{"formula": "SnSi2", "sg": "Pmna", "case": "+2% uniaxial strain along [010]", "xc": "GFN1-xTB (tight binding)", "energy difference ΔE with respect to the unstrained lattice [meV/atom]": 2.419, "uniaxial stress σ (positive in tension) [GPa]": 1.343}
{"formula": "Fr2ZnCdAs2", "sg": "P-6m2", "case": "+1.5% biaxial strain in the (0001) plane", "xc": "SG4", "energy difference ΔE with respect to the unstrained lattice [meV/atom]": 3.989, "mean in-plane stress σ∥ (positive = tensile) [GPa]": 1.354}
{"formula": "BaRhSi", "sg": "P213", "case": "-3% biaxial strain in the (110) plane", "xc": "CHGNet 0.3.0 (machine-learned potential)", "energy difference ΔE with respect to the unstrained lattice [meV/atom]": 8.027, "mean in-plane stress σ∥ (positive = tensile) [GPa]": -1.755}
{"formula": "Sn7Se5Te2", "sg": "R-3m", "case": "+1.12% shear strain between [0001] and [1-100]", "xc": "PBEsol", "energy difference ΔE with respect to the unstrained lattice [meV/atom]": 0.541, "σ_shear [GPa]": 0.556}
{"formula": "ordered CdSe0.2Te0.8", "sg": "I-4", "case": "+6.75% shear strain between [110] and [001]", "xc": "PET-MAD-S 1.6+D3(BJ) (machine-learned potential)", "energy difference ΔE with respect to the unstrained lattice [meV/atom]": 9.159, "σ_shear [GPa]": 1.318}
{"formula": "MgPb3Se2Te2", "sg": "R3m", "case": "-1% biaxial strain in the (10-10) plane", "xc": "PET-OMat-S (machine-learned potential)", "energy difference ΔE with respect to the unstrained lattice [meV/atom]": 1.106, "mean in-plane stress σ∥ (positive = tensile) [GPa]": -0.610}
{"formula": "Y6NiGe2", "sg": "P-62m", "case": "+2% biaxial strain in the (10-10) plane, other dimensions held", "xc": "PET-OMAD-S (machine-learned potential)", "energy difference ΔE with respect to the unstrained lattice [meV/atom]": 7.985, "mean in-plane stress σ∥ (positive = tensile) [GPa]": 2.536}
{"formula": "wurtzite InN", "sg": "P63mc", "case": "+2.25% shear strain between [1-100] and [11-20]", "xc": "PET-OMat-S (machine-learned potential)", "energy difference ΔE with respect to the unstrained lattice [meV/atom]": 1.440, "σ_shear [GPa]": 1.269}